| Formula | Space group | System | Method | Remark | Result |
|---|---|---|---|---|---|
| tetragonal RuIn3 | #136 | ε_biax = -1.5% in the (110) plane | GGA-PBEsol | doubtful: the gap is so narrow that the bands may be crossed or inverted | calculated Eg (direct) 0.424 eV |
| Zr2TiRh3 | Immm | - | PET-OMat-S (machine-learned potential) | - | V/N 17.3 Å³/atom |
| Si2H7NS | Cc | +0.75% biaxial strain in the (001) plane | r2SCAN+rVV10 | - | cell parameter a 6.205 angstrom; unit-cell parameter b 10.59 angstrom; c lattice constant 8.357 angstrom; ρ 1.372 g/cc; mean distance to the closest neighbouring atom 1.376 angstrom; smallest first-neighbour distance of nitrogen 1.027 angstrom |
| BaPbSc4O8 | Pm | - | LAK | - | calculated Eg (direct) 4.233 eV |
| C14H18Br2At2N2 | P-1 | at 4.5 GPa | r2SCAN+rVV10 | - | electron effective mass m* 3.39 mₑ |
| Li2CdSiSe2Te2 | Fmm2 | - | r²SCAN | - | G_VRH 14.42 GPa; Young's modulus (Voigt–Reuss–Hill average) 37.75 GPa; Hill-averaged Poisson ratio 0.309; polycrystalline P-wave velocity 3.468 km/s; polycrystalline transverse sound velocity 1.823 km/s |
| orthorhombic Pb2ZnHgTe4 | #65 | - | PET-MAD-S 1.6 (machine-learned potential) | - | formation energy per atom -0.30 eV atom⁻¹ |
| tetragonal LiZrCoPb | #131 | - | HSE | - | density of states within about 0.4 eV of the Fermi energy 0.339 states/eV per atom; spin polarization around the Fermi energy -15.06 %; maximum spin magnetic moment on a single atom 1.703 μ_B |